Simulation summary

## GaSe, two-dimensional (2D) nanosheet
DFT-PBE results
a: 3.819 Å
⟨dNN⟩: 2.489 Å
vertical distance between the top and bottom atoms: 4.838 Å
Se–neighbour distance averaged over the 3 closest atoms: 2.501 Å

## rhombohedral Hg6Zn2SeSTe6 [R3m, No. 160]
DFT-PBEsol results
a: 8.885 Å
lattice constant c: 21.70 Å
volumetric mass density: 7.425 g/cc
⟨dNN⟩: 2.595 Å
average nearest-neighbor distance for zinc atoms: 2.393 Å

## tetragonal RuTiSr2O6 [P4/mmm, No. 123], barium atom occupying a strontium lattice site, 1 in 8
DFT (LDA) results
a: 5.491 Å
lattice constant c: 3.823 Å
doped-site bond distance d_avg, averaged over the 12 nearest neighbours: 2.767 Å
change in average atomic volume: 0.767 %

## trigonal Ta2HfC3 [P-3m1, No. 164]
DFT-PBEsol results
a: 3.177 Å
lattice constant c: 7.779 Å
volumetric mass density: 14.08 g/cc
⟨dNN⟩: 2.238 Å
shortest interatomic distance: 2.228 Å

## Be3Ni [I4/mmm]
DFT-PBEsol results
a: 3.137 Å
lattice constant c: 6.811 Å
volumetric mass density: 4.248 g/cc
⟨dNN⟩: 2.218 Å
shortest interatomic distance: 2.218 Å

## SnSb2Te4, gallium atom occupying a tin lattice site in a sheet, 1 in 4
DFT (LDA) results
a: 4.241 Å
vertical distance between the top and bottom atoms: 10.97 Å
doped-site bond distance d_avg, averaged over the 6 nearest neighbours: 2.971 Å
change in the in-plane area per atom: -1.059 %

## monoclinic HgCd2MgTe4 [Cm, No. 8], copper atom occupying a cadmium lattice site (site 2 of 2), 12.5% Cu
DFT-PBEsol results
a: 16.93 Å
b: 4.542 Å
lattice constant c: 7.850 Å
doped-site bond distance d_avg, averaged over the 4 nearest neighbours: 2.582 Å
change in average atomic volume: -2.256 %

## hexagonal Zn3Cu [P63/mmc, No. 194]
DFT-PBE results
a: 5.444 Å
lattice constant c: 4.267 Å
volumetric mass density: 7.875 g/cc
⟨dNN⟩: 2.634 Å
shortest interatomic distance: 2.634 Å

## stishovite (SiO2), silver atom occupying a silicon lattice site, 1 in 8
DFT-PBEsol results
a: 4.261 Å
lattice constant c: 2.748 Å
doped-site bond distance d_avg, averaged over the 6 nearest neighbours: 1.986 Å
change in average atomic volume: 5.703 %

## cubic ZrC
DFT-PBE results
a: 4.711 Å
volumetric mass density: 6.559 g/cc
⟨dNN⟩: 2.355 Å
C–neighbour distance averaged over the 6 closest atoms: 2.355 Å
experiment: a = 4.698 Å (B1 (NaCl), MC_x), density = 6.66 g/cm³ (face-centred cubic, ceramic)

## cubic BAs [F-43m, No. 216]
DFT-PBEsol results
a: 4.778 Å
volumetric mass density: 5.222 g/cc
⟨dNN⟩: 2.069 Å
shortest interatomic distance: 2.069 Å
experiment: a = 4.778 Å (cubic), density = 5.22 g/cm³ (zincblende, 300 K)

## cubic MoO3 [Pm-3m, No. 221], niobium atom occupying a molybdenum lattice site, 1 in 8
DFT-PBEsol results
a: 3.804 Å
doped-site bond distance d_avg, averaged over the 6 nearest neighbours: 1.950 Å
change in average atomic volume: 1.293 %

## tausonite (TiSrO3), lanthanum atom occupying a strontium lattice site, 1 in 8
DFT-PBE results
a: 3.940 Å
doped-site bond distance d_avg, averaged over the 12 nearest neighbours: 2.740 Å
change in average atomic volume: 0.172 %

## tetragonal AlNiRuTa [P4mm, No. 99]
DFT-PBEsol results
a: 2.992 Å
lattice constant c: 6.151 Å
volumetric mass density: 11.09 g/cc
⟨dNN⟩: 2.575 Å
shortest interatomic distance: 2.518 Å

## CoNiGe2 [Pmc21]
DFT (LDA) results
a: 3.338 Å
b: 5.794 Å
lattice constant c: 5.190 Å

## tetragonal ZrHfBa2O6 [P4/mmm, No. 123], fluorine atom occupying an oxygen lattice site (next to 2 Zr), 1 in 18
DFT-PBE results
a: 5.962 Å
lattice constant c: 4.250 Å
doped-site bond distance d_avg, averaged over the 2 nearest neighbours: 2.245 Å
change in average atomic volume: 0.638 %